We ran PBE0-D3(BJ)//ωB97X-D3(BJ) on gaseous Ti(C5Me5) (name: (pentamethylcyclopentadienyl)titanium) (remark: the doublet is spin-contaminated, so the true gap may differ much; a ground state's spin is unsure) and found that its E$_{elec}$(S = 1/2) − E$_{elec}$(S = 3/2) is 0.21 eV.

When gaseous MoOF (name: fluorooxomolybdenum) is calculated with ωB97M-V//ωB97X-D3(BJ) (remark: the doublet is spin-contaminated, so the true gap may differ much), the E$_{elec}$(S = 1/2) − E$_{elec}$(S = 3/2) is 0.43 eV.

When gaseous Mo(NtBu)H2⁻ (quartet, anion of: (tert-butylimido)dihydridomolybdenum) is calculated with B2GP-PLYP-D3(BJ)//ωB97X-D3(BJ), the E$_{elec}$(S = 1/2) − E$_{elec}$(S = 3/2) is 0.11 eV.

When gaseous W(O)Me (name: methyloxotungsten) is calculated with ωB97M-V//ωB97X-D3(BJ) (remark: the doublet is spin-contaminated, so the true gap may differ much), the E$_{elec}$(S = 1/2) − E$_{elec}$(S = 3/2) is 0.17 eV.

When gaseous IrMeF2⁺ (quartet, cation of: difluoro(methyl)iridium) is calculated with PBE0-D3(BJ)//ωB97X-D3(BJ) (remark: the doublet is spin-contaminated, so the true gap may differ much), the E$_{elec}$(S = 1/2) − E$_{elec}$(S = 3/2) is 0.39 eV.

We ran ωB97M-V//ωB97X-D3(BJ) on gaseous Co(acac)2 (name: bis(acetylacetonato)cobalt) and found that its E$_{elec}$(S = 1/2) − E$_{elec}$(S = 3/2) is 0.43 eV.

When gaseous MnO2F⁻ (quartet, anion of: fluorodioxomanganese) is calculated with r²SCAN-D4//ωB97X-D3(BJ) (remark: a ground state's spin is unsure), the E$_{elec}$(S = 1/2) − E$_{elec}$(S = 3/2) is 0.20 eV.

When gaseous Co(EtCp)H (name: (ethylcyclopentadienyl)hydridocobalt) is calculated with PBE0-D3(BJ)//ωB97X-D3(BJ) (remark: the doublet is spin-contaminated, so the true gap may differ much), the E$_{elec}$(S = 1/2) − E$_{elec}$(S = 3/2) is 0.65 eV.

When gaseous Ti(NEtMe) (name: (ethylmethylamido)titanium) is calculated with B2GP-PLYP-D3(BJ)//ωB97X-D3(BJ) (remark: the doublet is spin-contaminated, so the true gap may differ much; a ground state's spin is unsure), the E$_{elec}$(S = 1/2) − E$_{elec}$(S = 3/2) is 0.32 eV.

When gaseous VOCl⁻ (quartet, anion of: chlorooxovanadium) is calculated with r²SCAN-D4//ωB97X-D3(BJ) (remark: the doublet is spin-contaminated, so the true gap may differ much), the E$_{elec}$(S = 1/2) − E$_{elec}$(S = 3/2) is 0.56 eV.

When gaseous Fe(PF3)⁻ (quartet, anion of: (trifluorophosphine)iron) is calculated with r²SCAN-D4//ωB97X-D3(BJ) (remark: the doublet is spin-contaminated, so the true gap may differ much), the E$_{elec}$(S = 1/2) − E$_{elec}$(S = 3/2) is 0.34 eV.

We ran PBE0-D3(BJ)//ωB97X-D3(BJ) on gaseous CoCl(CO)3⁺ (quartet, cation of: tricarbonylchlorocobalt) (remark: a ground state's spin is unsure) and found that its E$_{elec}$(S = 1/2) − E$_{elec}$(S = 3/2) is 0.06 eV.